1. HfMo2 [Fd-3m], neutral Hf vacancy, 24-atom cell, Hf-rich: GGA-PBEsol E_f 5.8 eV
2. LiRuGa4 [P4/mmm], neutral Li vacancy, 24-atom cell: GGA-PBE mean density of states in a window of roughly ±0.4 eV centred on EF 0.396 states/eV per atom
3. Ga₄Al₄P₇As [#156], Vac_Al× defect (site 2 of 4), simulation box of 48 atoms: GGA-PBEsol (remark: doubtful) net magnetic moment of the simulation cell (spin only) 1 μ_B, largest single-site spin moment (m_max) 0.245 μ_B
4. FeCoNi(010) [#44], 8.8 Å slab: r²SCAN net spin moment 1.8 Bohr magnetons per atom
5. Sb, film, in (11-20) orientation,, t ≈ 11 Å, outermost Sb atoms replaced with As: HSEsol (remark: doubtful: the step to a band edge, which was taken from another method's bands, may not hold here) ionization potential (IP) 5.0 eV
6. PtNiAl3 [P3m1], (11-20) surface, 8.3 Å film: GGA-PBE mean nearest-neighbour distance 2.470 Å, separation of the film's two opposite outermost atomic planes 6.295 Å, shortest interatomic distance 2.411 Å
7. theta-Al₂O₃(100) [#12], 5.7 Å slab: rigid-ion Morse (force field) γ_surf 1.7 J m-2 [experiment: Al2O3 (phase not stated): mean surface energy = 0.9 J/m²]
8. HfZrC₂ [#166], Ge_C defect, substituted fraction x = 1/32: GGA-PBE (remark: doubtful: it includes the strain energy of another functional's geometry) substitutional energy 3.1 eV